Simulation summary

Crystal, Space group, System, Theory, Remark, Result
Mg6GaSn, P4/mmm, "Al substituting for Sn, 1 in 8", r2SCAN, -, a 4.383 Å; cell length c 8.761 Å; average of the 12 shortest interatomic distances from the doping site 3.089 Å; atomic volume change ΔΩ/Ω_0 -0.405 %
NbTi2SnS8, No. 5, "substitutional In impurity at the Ti site (site 1 of 2), 1 out of 8", HSE06+D3(BJ), -, average DOS within approximately ±0.4 eV of the Fermi level 0.185 states/eV per atom
CuAsTe3, No. 36, "(100) face, 8.5 Å thick film", PBEsol, -, surface energy γ 0.19 J/m²
SrAl2Te4, No. 125, -, PET-OMat-S (machine-learned potential), -, incompressibility 22 GPa
LiSrBi, No. 129, "(100) face, 9.6 Å thick film", r2SCAN, -, E_vac − E_CBM 2.72 eV
rutile molybdenum dioxide, -, -, HSE06, -, average DOS within approximately ±0.2 eV of the Fermi level 0.081 states/eV per atom; spin polarization near E_F 100 %
Mg2IrSi2, No. 127, -, PBEsol, -, average DOS within approximately ±0.2 eV of the Fermi level 0.158 states/eV per atom
MgCdZnSe3, No. 186, "(10-10) face, 10.8 Å thick film", GAM, doubtful: it includes the strain energy of another functional's geometry, surface energy γ 0.27 J/m²